Simulation summary

PBE predicts that Fe9Ti7Si2 (R-3m, #166) has a V/N of 13.1 Å^3/atom. r2SCAN+rVV10 predicts that CIF3 (Cmce) has a total magnetic moment per atom of 0.00 μB/atom. r²SCAN gives Sr2MgMn3Sb4 (C2) a total magnetic moment per atom of 0.00 μB/atom. r²SCAN predicts that Mo4KS8 (P-6m2, #187) has a V/N of 23.1 Å^3/atom. r2SCAN+rVV10 predicts that RbCa2InBr6 (P21/m) has a theoretical density of 3.94 g cm⁻³, an energy above the convex hull of competing phases of 4 meV per atom and an atomisation energy per atom of 3.62 eV per atom. r2SCAN+rVV10 predicts that AuAgTe (P2_1/c, #14) has a bulk elastic modulus of 41 GPa. r2SCAN+D4 gives C3H3S2I (Fmm2) a total magnetic moment per atom of 0.00 μB/atom. r²SCAN gives La3CO2I3 (P-1) a total magnetic moment per atom of 0.00 μB/atom. r²SCAN gives AlY2LiSi2 (P-62m, #189) a V/N of 19.9 Å^3/atom. r2SCAN+U gives MnCoZnO3 (Cc, #9) a site magnetic moment (max.) of 4.00 Bohr magnetons, a μ_0M_s of 0.00 T and an energy of the lowest non-ferromagnetic order relative to the ferromagnetic state of -79 meV per magnetic atom. r2SCAN+U gives Ni2Li3SbO6 (C2/m, #12) a theoretical density of 5.26 g cm⁻³ and an energy above the convex hull of competing phases of -28 meV per atom. PBE predicts that Tm2BaO4 (Cmcm, #63) (remark: 4f levels left out) has a calculated electronic band gap of 2.99 eV. r²SCAN gives AlNiY2 (Amm2, #38) an E_f of -0.36 eV per atom. r²SCAN predicts that B3O4F (Pna2_1, #33) has an E_f of -2.60 eV per atom. r²SCAN predicts that LaNaRb2As2 (Ibam, #72) has a total magnetic moment per atom of 0.00 μB/atom. r²SCAN gives Tl2Au3Li2 (P6/mmm, #191) a total magnetic moment per atom of 0.00 μB/atom. r²SCAN gives CaMgSb (I4/mmm) a V/N of 26.6 Å^3/atom. r²SCAN predicts that In3Pt2 (P6_3/mmc, #194) has a V/N of 21.4 Å^3/atom. r²SCAN predicts that MnBaN2 (I-42d, #122) has a theoretical density of 5.86 g cm⁻³, an energy above the convex hull of competing phases of 146 meV per atom, an atomisation energy per atom of 4.38 eV per atom and a density of states at the Fermi level of 0.19 per eV per atom. r²SCAN gives SnIrRuLu (F-43m, #216) a total magnetic moment per atom of 0.00 μB/atom. r2SCAN+rVV10 gives Ni2Se3S (R-3, #148) (NSP calculation) a G of 38.1 GPa and a Young's modulus of elasticity of 102 GPa. r2SCAN+U gives CoNiF6 (P2_1/c, #14) a theoretical density of 4.15 g cm⁻³ and an energy above the convex hull of competing phases of 23 meV per atom. r²SCAN predicts that fergusonite-type TaEuO4 has an E_f of -3.25 eV per atom. r²SCAN predicts that Be18Fe2MoV2 (Fd-3m, #227) has an E_f of -0.02 eV per atom. r²SCAN predicts that ZnNi2W (Fm-3m, #225) has a calculated electronic band gap of 0.00 eV. r2SCAN+rVV10 gives V4SeS7 (P6_3mc, #186) a G of 28 GPa and a Young's modulus of elasticity of 71 GPa. r²SCAN gives KMg(CO3)(HCO3) (P1, #1) a V/N of 12.2 Å^3/atom. r2SCAN+rVV10 gives GdRu2Si2 (I4/mmm) an E_f of -0.94 eV per atom. r2SCAN, quasi-harmonic to first order predicts that Ni2ZnF6 (P4_2/mnm, #136) has a r2SCAN-calculated average linear thermal expansivity at T = 300 K of 7.5 ppm/°C, a r²SCAN mean coefficient of linear thermal expansion (CLTE) between 300 and 1000 K of 9.1 ppm/°C and a r2SCAN Grüneisen parameter γ at 300 K of 0.86. r2SCAN+U fit to orders predicts that MnCoF4 (Cmmm, #65) (transition: Curie) has a Curie-Weiss temperature from energy mapping of -76 K, a magnon bandwidth W from a fit to the energies of magnetic configurations of 15 meV and a spin stiffness D (fit to magnetic orderings) of 103 meV Å². r²SCAN predicts that AlGdO3 (I4/mcm, #140) has a site magnetic moment (max.) of 6.89 Bohr magnetons, a μ_0M_s of 0.00 T and an energy of the lowest non-ferromagnetic order relative to the ferromagnetic state of -1 meV per magnetic atom. In the lab, AlGdO3 (Pnma) shows an ordered moment of 6.1 μB (for Gd, below 0.83 of the Néel temperature, neutron diffraction). r²SCAN predicts that Mo2NaO6 (Cmcm, #63) has a V/N of 12.6 Å^3/atom.